Within optB88-vdW//rev-vdW-DF2, CH3Br* → CH3* + Br* on the Si-terminated tetragonal MoSi2(112) surface (remark: not checked against measurements) is found to have a reaction energy E_rxn, non-interacting separate adsorbates of -2.30 eV.

Within r2SCAN+rVV10//rev-vdW-DF2, Al–CH3CH(CH2)CH3 bond cleavage, Al(CH3CH(CH2)CH3)* → Al* + CH3CH(CH2)CH3*, on Al/Sc-terminated Al3Sc (111) (remark: this method puts whole depositions too far uphill) is found to have a reaction energy E_rxn, non-interacting separate adsorbates of 0.30 eV.

the reaction Ir(MeCp)(chd)* + H* → Ir(chd)* + MeCpH* on Ir(111) (MeCpH: 1-methylcyclopentadiene, chd: 1,3-cyclohexadiene) was studied in r2SCAN+rVV10//rev-vdW-DF2 (remark: this method puts whole depositions too far uphill), where its reaction energy E_rxn, non-interacting separate adsorbates equals -2.72 eV.

N2H4(ads) → 2 NH2(ads) on Mo(110) with 6.2 preadsorbed Br atoms per nm² (simulation cell of 1.12 nm² in the surface plane) was studied in optB88-vdW//rev-vdW-DF2 (remark: not checked against measurements), where its reaction energy E_rxn, non-interacting separate adsorbates equals -2.60 eV.

Within RPBE//r2SCAN+rVV10, the etch step (*Ge)2(*SiH)SiH + H(g) → (*Ge)(*SiH)SiH2 + *Ge• (H• breaking the Si-Ge back bond, from the Si side; Ge in place of two of the site's Si neighbours) on H-terminated Si(100)-(2×1), one H per dimer atom (lateral cell area of 1.18 nm²) (remark: not checked against measurements) is found to have a reaction energy relative to the separated reactants of -1.08 eV.

bond cleavage in CH3CHCH2* yielding CH3CCH2* + H* on ε-TaN(10-11) terminated by N atoms was studied in optB88-vdW//rev-vdW-DF2 (remark: not checked against measurements), where its reaction energy E_rxn, non-interacting separate adsorbates equals -0.54 eV.

Within rev-vdW-DF2, the reaction Ru(Me-amd)2* + H* → Ru(Me-amd)* + HMe-amd* on Al-terminated RuAl(100) (HMe-amd: N,N'-dimethylacetamidine, Me-amd: N,N'-dimethylacetamidinate) (remark: this method puts whole depositions too far uphill) is found to have a reaction energy E_rxn, non-interacting separate adsorbates of 0.66 eV.

the elementary step Al(CH3CH(CH3)O)Cl2* → CH3CH(CH3)O* + AlCl2* on Al3Ti(110) with Al termination was studied in optB88-vdW//rev-vdW-DF2 (remark: this method puts whole depositions too far uphill), where its reaction energy E_rxn, non-interacting separate adsorbates equals 0.55 eV.

the reaction SiH3F* → SiH2F* + H* on Si-terminated Mo5Si3(110) was studied in optB88-vdW//rev-vdW-DF2 (remark: not checked against measurements), where its reaction energy E_rxn, non-interacting separate adsorbates equals -0.74 eV.

SiHOH(a) → SiOH(a) + H(a) on the (110) face of CsCl-prototype RuSi terminated by both Ru and Si was studied in RPBE//rev-vdW-DF2 (remark: not checked against measurements), where its reaction energy E_rxn, non-interacting separate adsorbates equals -0.05 eV.

Within rev-vdW-DF2, the reaction cyclo[CH(O)CH2CH2CHCHCH]* + O* → cyclo[CH(O)CH2CHCHCHCH]* + OH* on Ru(10-15) (remark: not checked against measurements) is found to have a reaction energy E_rxn, non-interacting separate adsorbates of -0.09 eV.

BBB_ads → B2_ads + B_ads on silicon-terminated NbSi2(10-12) was studied in rev-vdW-DF2 (remark: not checked against measurements; the surface itself rearranges), where its reaction energy E_rxn, non-interacting separate adsorbates equals -0.12 eV.

Within optB88-vdW//rev-vdW-DF2, the reaction Ir(CH2CHCH2)3* → Ir(CH2CHCH2)2(CH2CHCH)* + H* on Al/Ir-terminated IrAl(110) (remark: this method puts whole depositions too far uphill) is found to have a reaction energy E_rxn, non-interacting separate adsorbates of -2.37 eV.

release of N,N'-dimethylacetamidinate from adsorbed Al(Me-amd)(CH3)2 as Me-amd*, leaving Al(CH3)2*, on Al/Rh-terminated RhAl(110) (Me-amd: N,N'-dimethylacetamidinate) was studied in rev-vdW-DF2 (remark: this method puts whole depositions too far uphill), where its reaction energy E_rxn, non-interacting separate adsorbates equals 0.12 eV.

Within r2SCAN on r2SCAN+rVV10 geometries, the reaction Si-C + H2O → Si-OH + H-C of one molecule with one Si-C bond in OSG network (SiCOH) of composition Si32C16O48H32 whose bridging units are 25% CH2 (representative scissile bond of 1.86 Å, attacked Si center bearing 2 O and 2 C, departing C bearing 2 H and 2 Si, angled 108°, 110° and 118° from that bond) (remark: the same calculation in r2SCAN+rVV10 missed its lab check on reaction energies; the glass is a bond-switching model) is found to have a ΔE_r with respect to the isolated gas molecule and the empty glass host (exothermic if < 0) of -0.16 eV.

Within RPBE//rev-vdW-DF2, MoF3_ads → MoF2_ads + F_ads on silicon-terminated Mo3Si(110) (remark: this method puts whole depositions too far uphill) is found to have a reaction energy E_rxn, non-interacting separate adsorbates of -0.26 eV.

The reaction O-H* + Mo(NtBu)2(NMe2)2 → O-Mo(NtBu)2(NMe2)* + HNMe2 (Mo(NtBu)2(NMe2)2 = bis(tert-butylimido)bis(dimethylamido)molybdenum) at a full inhibitor layer of bis(dimethylamino)dimethylsilane (bound by SiMe2(NMe2)2 + H* → SiC4H12N* + C2H7N; 2.1 per nm²) on a-SiO2 (4.1 OH/nm²) (lateral cell area: 1.45 nm²) was studied in rev-vdW-DF2//r2SCAN+rVV10 (remark: not checked against measurements; one patch of a glass that a learned potential made; the slab has a lower form), where its reaction energy from the separated reactants to the adsorbed products equals 0.01 eV and its ΔE_rxn (separated reactants → separated products) equals 0.45 eV.

Within HSE06-D3(BJ)//r2SCAN+rVV10, the etch step *AlF2 + HF(g) → *AlF2-F + H (on 1 O) (HF splitting its H-F bond) on fluorinated α-Al2O3(0001), with 5.1 terminal F and 5.1 bridging F per nm² (periodic slab with a lateral area of 1.37 nm²) (remark: not checked against measurements; other bonds change too; the product isn't quite the equation's) is found to have a product energy relative to the separated reactants of -0.33 eV.

Within r2SCAN+rVV10//rev-vdW-DF2, the reaction WCp2* + H* → W(Cp)* + CpH* on W(110) (remark: this method puts whole depositions too far uphill) is found to have a reaction energy E_rxn, non-interacting separate adsorbates of 0.78 eV.

Within ωB97M-V//r2SCAN+rVV10, the reaction O-H* + HfCpCl3 → O-Hf(C5H5)Cl2* + HCl (HfCpCl3 = trichloro(cyclopentadienyl)hafnium) on a-HfO2 (6.7 OH/nm²) (lateral cell area: 1.19 nm²) (remark: not checked against measurements; one patch of a glass that a learned potential made) is found to have a ΔE_rxn (separated reactants → separated products) of -1.18 eV.

Within HSE06-D3(BJ)//r2SCAN+rVV10, the reaction CF3COOH → C2O2F3* + H* on a-Si3N4 with 4.3 NH2/nm² and 4.3 NH/nm² (lateral cell area: 1.16 nm²) (remark: not checked against measurements; its edge-sharing tetrahedra may be unusually reactive; one patch of a glass that a learned potential made; the slab has a lower form) is found to have a reaction energy from the separated reactants to the adsorbed products of -1.38 eV.

Within r2SCAN+rVV10//rev-vdW-DF2, RhCl(CO)* dissociation into RhCl* and CO* on Rh(111) (remark: this method puts whole depositions too far uphill; the slab's lower magnetic state isn't used) is found to have a reaction energy E_rxn, non-interacting separate adsorbates of 0.51 eV.

Within rev-vdW-DF2 on r2SCAN+rVV10 geometries, the reaction Ta-O + H2O → Ta-OH + H-O of one molecule with one Ta-O bond in amorphous Ta2O5 (at one 1.85 Å bond picked for a low transition state, with the attacked Ta bonded to 5 O, and the leaving O to 2 Ta at an angle of 134° to the bond) (remark: the same calculation in r2SCAN+rVV10 missed its lab check on reaction energies; a learned potential made the glass; other bonds change too; the search is unsure in glasses with a metal; the attacked bond doesn't fully break) is found to have a ΔE_r with respect to the isolated gas molecule and the empty glass host (exothermic if < 0) of -0.71 eV.

the reaction NH2* + O* → NH* + OH* on Al-terminated γ-TiAl(110) was studied in RPBE//rev-vdW-DF2 (remark: not checked against measurements), where its reaction energy E_rxn, non-interacting separate adsorbates equals 0.71 eV.

Rh(CH2CHCH2)2_ad → Rh(CH2CHCH2)(CH2CHCH)_ad + H_ad on RhSi(011) (MnP-type, Si-terminated, axes b < a < c) was studied in rev-vdW-DF2 (remark: this method puts whole depositions too far uphill), where its reaction energy E_rxn, non-interacting separate adsorbates equals -0.09 eV.

Within PBE0-D3(BJ) on r2SCAN+rVV10 geometries, the reaction Si-N + H2O → Si-OH + H-N of one molecule with one Si-N bond in amorphous phase of Si4O5N2 (arithmetic mean across 3 typical bonds) (remark: the same calculation in r2SCAN+rVV10 missed its lab check on reaction energies; a learned potential made the glass; at some sites the attacked bond doesn't fully break) is found to have a ΔE_r with respect to the isolated gas molecule and the empty glass host (exothermic if < 0) of 0.52 eV.

Within RPBE//rev-vdW-DF2, SiHF_ads → SiF_ads + H_ads on silicon-terminated NiSi2(111) (remark: not checked against measurements) is found to have a reaction energy E_rxn, non-interacting separate adsorbates of 0.10 eV.

Within optB88-vdW//r2SCAN+rVV10, the reaction Mo(cht)(CO)3 → Mo(cht)(CO)2* + CO* (Mo(cht)(CO)3 = tricarbonyl(cycloheptatriene)molybdenum) on bare Cu(111) (0.88 nm² cell) (remark: not checked against measurements) is found to have a reaction energy from the separated reactants to the adsorbed products, with the surface annealed of -1.40 eV.

Within r2SCAN+rVV10//rev-vdW-DF2, CH3CH(CH3)NH_ads → CH3CH(CH3)N_ads + H_ads on silicon-terminated CoSi2(111) (remark: not checked against measurements) is found to have a reaction energy E_rxn, non-interacting separate adsorbates of 0.79 eV.

Co(CO)(a) → Co(a) + CO(a) on the (0001) face of cobalt was studied in r2SCAN+rVV10//rev-vdW-DF2 (remark: this method puts whole depositions too far uphill), where its reaction energy E_rxn, non-interacting separate adsorbates equals -0.07 eV.

Within r2SCAN+rVV10//rev-vdW-DF2, the reaction MoO2(NH2)* → MoO(NH2)* + O* on Mo/N-terminated β-Mo2N(001) (remark: this method puts whole depositions too far uphill) is found to have a reaction energy E_rxn, non-interacting separate adsorbates of 0.33 eV.

The reaction Si-H + HF → Si-F + H2 of one molecule with one Si-H bond in hydrogenated amorphous silicon carbide (SiC:H) with 42% H (modelled as Si40C44H60) (at one 1.5 Å bond picked for a low product, with the attacked Si bonded to 1 H and 3 C, and the leaving H to 1 Si) was studied in PBE0-D3(BJ) on r2SCAN+rVV10 geometries (remark: the same calculation in r2SCAN+rVV10 missed its lab check on reaction energies; the glass is a bond-switching model), where its ΔE_rxn (vs. free molecule + empty glass, by-product removed to the gas phase, negative = favourable) equals -1.34 eV.